Calculated properties

We ran r2SCAN+rVV10 on the reaction Al-N + NH3 → Al-NH2 + H-N of one molecule with one Al-N bond in amorphous Al3O3N (at one 1.92 Å bond picked as typical, with the attacked Al bonded to 2 O and 2 N, and the leaving N to 4 Al at angles of 100°, 101° and 113° to the bond, before the molecule comes) (remark: a learned potential made the glass) and found that its Bader charge of the attacked Al is 2.44 e and its Bader charge of the leaving N is -2.40 e.